{"compound": "diffusion of the interstitial H along the Σ5 (310)[001] symmetric tilt grain boundary in diamond-cubic Si", "system": "charge 0", "method": "DD-PBE0", "remark": "not checked against measurements; its electronic state is unsure", "E_seg vs. the same defect in bulk Si (negative = bound) [eV]": -0.47}